Computed values

1. monoclinic ZrO2 (P21/c), F on O's site next to Nb on Zr's site, charge 0, spin 1, on the O site with 3 Zr at a mean 2.09 Å, about C1 symmetry, nucleus: F with 2 Zr at 2.15 to 2.26 Å and 1 Nb at 2.22 Å, part of the defect, 2.22 Å from the atom with the most spin: r2SCAN on HSE06 geometries (remark: in a test radical the isotropic part was over 25% off the all-electron value) isotropic part of the fluorine-19 hyperfine coupling 15.3 MHz, anisotropic ¹⁹F hyperfine constant b (A∥ = a + 2b) 9.98 MHz